Computed values

formula, system, method, remark, "Hf 4f7/2 binding energy (referenced to the vacuum level of the adsorbate-free surface, calibrated to one measured line) [eV]"
aminated (001) surface of monoclinic HfO₂ with 3.8 bridging NH₂ and 3.8 bridging OH groups per nm², "surface Hf atom (bonded to 5 O and N, and to O of the adsorbate; 1.2 Å below the adsorbate-free surface's top heavy atom) beside reacted hexafluoroacetylacetone (enol) (split into C5HF6O2 (on Hf) and H (on O)), adsorbed at a surface density of 0.95 × 10¹⁴ per cm²", PBEsol ΔSCF on r²SCAN+rVV10 geometries, "its lab check passed, but had no case like this; the surface is metastable, as it has a lower form; its calibration, in a metal, may not carry over; other products may be lower; less sure for a transition metal in a compound", 20.64